Boltzmann equation in r²SCAN gives monoclinic ZrSnO₄ (#13) (temperature: 300) a r2SCAN direction-averaged lattice thermal conductivity κ_L at 300 K of 12.2 W m-1 K-1, a r2SCAN BTE phonon thermal conductivity κ_ph in the direction of poorest heat conduction at 300 K of 10.00 W m-1 K-1, a r2SCAN Boltzmann-transport lattice thermal conductivity anisotropy (highest/lowest direction) at 300 K of 1.37, a ⟨Γ/ω⟩ (phonon BTE, r2SCAN, 300 K) of 1.33 % and a proportion of κ_L due to wave-like phonon tunnelling at 300 K (Boltzmann equation, r2SCAN) of 3.13 %. ensemble Monte Carlo (on r²SCAN's valleys corrected by HSE06, with an input set by hand) predicts that trigonal Mg₂ZnAs₂ (#156) (bands: hse06, direction: fastest, kelvin: 300, field: 100, length: 50, mass: 0.08) (remark: with an input chosen by hand, with couplings borrowed from higher states) has a peak electron drift velocity of 1.90 10⁷ cm/s, a field strength at which the electron drift velocity rises to 90% of its maximum of 19 kV/cm, an electric field at peak electron drift velocity of 26 kV/cm, a drop in electron drift velocity from its peak to its value at twice the peak field of 26 %, an average electron transit velocity for the first 50 nm traveled in a 100 kV/cm field of 4.03 10⁷ cm/s and an electron drift mobility in the field direction from Monte Carlo simulation of 1200 cm2/V·s. DFT-r2SCAN gives orthorhombic Ba₂Zn₅Ge₃ (#72) a cell volume per atom of 22 Å³/atom. DFT-PBEsol gives rhombohedral La₂Te (#166) a total magnetic moment per atom of 0.0 μB per atom.